PET-OMAD-S (machine-learned potential) gives gamma-Ge3N4 (Fd-3m) (+1% uniaxial strain along [001]) an E(ε) − E(0) of 0.856 meV/atom and a uniaxial stress σ (positive in tension) of 2.734 GPa.
r²SCAN+D3(BJ) predicts that 2H-tungsten disulphide (-1% biaxial strain in the (0001) plane) has an E(ε) − E(0) of 3.718 meV/atom and an average in-plane stress (tensile positive) of -3.252 GPa.